Formula, Symmetry, System, Theory, Result
bismuth zirconium niobium oxide (BiZr2NbO8), "P-1, #2", "(01-1) surface plane, slab: large", the study of adsorption in HSE06+D4 (starting from r²SCAN+rVV10's structures), adsorption energy of CO by HSE06+D4 -0.37 eV
FeGe15Te8Se8, "P1, #1", -, r²SCAN, energy of formation -0.08 eV per atom
Ta-Zn-Ga compound Ta2ZnGa5, "P-4m2, #115", (113) surface plane, r²SCAN, surface energy 1.68 J/m²
tungsten oxide (WO3), "P21/c, #14", F in an interstitial position (F(i)), the study of a defect in HSE06 (with r²SCAN's lattice and size correction), "defect's donor level by HSE06, below the conduction-band bottom 1.23 eV; defect's acceptor level by HSE06, above the valence-band top 1.85 eV; defect's deepest level by HSE06, from the nearer band edge 1.53 eV"
Tc-Fe compound TcFe4, "Fmmm, #69", (110) surface plane, r²SCAN, work function 4.17 eV
Er-V-Al compound ErV2Al20, "Fd-3m, #227", -, r²SCAN, energy of formation -0.21 eV per atom
perovskite YCrO3, -, -, r²SCAN+U, theoretical band gap 2.99 eV
Ni6Zn5Al, C2/m, "(001) surface, sites: 2", the study of adsorption in the RPA (on RPBE's orbitals and structures), "energy of CO on one atom less that at its best other site, in the RPA -0.06 eV"